crystal & space group & system & theory & remark & result \\
\hline
InAlSe2Te & Cm, monoclinic & +1.5% strain along the [100] axis, no transverse cell relaxation & PBE+D3(BJ) & - & electronic density of states near the Fermi level (within about 0.2 eV) 0.108 states/eV per atom; strain energy 1.097 meV per atom; applied uniaxial stress (σ > 0 for tension) 0.978 GPa \\
TiMoGe2 & P-6m2, hexagonal & +1.6% biaxial strain parallel to (0001) & LDA & - & electronic density of states near the Fermi level (within about 0.2 eV) 0.637 states/eV per atom; average electron speed at the Fermi level 3.519 10⁵ m/s; strain energy 4.045 meV per atom; average in-plane normal stress (+ tensile, − compressive) 2.322 GPa \\
Al3Mn & Pm-3m, cubic & - & LDA & - & electronic density of states near the Fermi level (within about 0.2 eV) 0.582 states/eV per atom; average electron speed at the Fermi level 3.964 10⁵ m/s; spin polarization P close to the Fermi level -42.70 %; largest atomic spin magnetic moment 1.858 Bohr magnetons \\
Ti4Al2CN & P-3m1, trigonal & -1.2% biaxial strain parallel to (10-10) & revPBE & - & electronic density of states near the Fermi level (within about 0.2 eV) 0.442 states/eV per atom \\
TiWRu3Ni3 & Pmm2, orthorhombic & biaxially strained by +4.5% in the (100) plane, cell otherwise fixed & GGA-PBE & - & electronic density of states near the Fermi level (within about 0.2 eV) 1.086 states/eV per atom; strain energy 73.33 meV per atom; average in-plane normal stress (+ tensile, − compressive) 17.99 GPa \\
Mn2Fe5Pt & Amm2, orthorhombic & constrained to the Mn2Fe5Ni lattice & revPBE & - & electronic density of states near the Fermi level (within about 0.2 eV) 1.267 states/eV per atom; spin polarization P close to the Fermi level 11.40 %; largest atomic spin magnetic moment 2.310 Bohr magnetons \\
AgLiH2O2 & Pm, monoclinic & - & WC & - & electronic density of states near the Fermi level (within about 0.2 eV) 0.037 states/eV per atom \\
TiGe2 & Cmcm & - & optB88-vdW & - & electronic density of states near the Fermi level (within about 0.2 eV) 0.349 states/eV per atom; total energy with respect to the Fddd structure -1.64 meV per atom \\
Ni8CO & P4/mmm & spins ferromagnetic & rVV10 & - & electronic density of states near the Fermi level (within about 0.2 eV) 1.298 states/eV per atom; spin polarization P close to the Fermi level -36.41 %; largest atomic spin magnetic moment 0.613 Bohr magnetons \\
Ni3Fe3Sn2 & P-6m2, hexagonal & - & vdW-DF-C09 & - & electronic density of states near the Fermi level (within about 0.2 eV) 0.871 states/eV per atom; spin polarization P close to the Fermi level -41.40 %; largest atomic spin magnetic moment 2.257 Bohr magnetons \\
CoRhS2Br2 & - & ultrathin sheet & revPBE & - & electronic density of states near the Fermi level (within about 0.2 eV) 0.288 states/eV per atom \\
InGa2AlSe6 & R3, rhombohedral & -0.8% biaxial strain parallel to (0001) & GGA-PBE & doubtful & electronic density of states near the Fermi level (within about 0.2 eV) 0.011 states/eV per atom \\
ordered CuBr1.5I0.5 & P-6m2, hexagonal & - & GGA-PBE & - & electronic density of states near the Fermi level (within about 0.2 eV) 0.888 states/eV per atom \\
YCrGe3 & P63/mmc & no spin & GGA-PBEsol & - & electronic density of states near the Fermi level (within about 0.2 eV) 0.686 states/eV per atom; ΔE vs. ferromagnetic start 128.4 meV per Cr atom \\
Ti3MoN2 & Imm2, orthorhombic & +1.5% uniaxial strain parallel to [001] & GGA-PBEsol & - & electronic density of states near the Fermi level (within about 0.2 eV) 0.693 states/eV per atom; strain energy 1.769 meV per atom; applied uniaxial stress (σ > 0 for tension) 3.307 GPa \\
ZnAl & Fd-3m & on the lattice of LiAl & rev-vdW-DF2 & doubtful & electronic density of states near the Fermi level (within about 0.2 eV) 0.345 states/eV per atom \\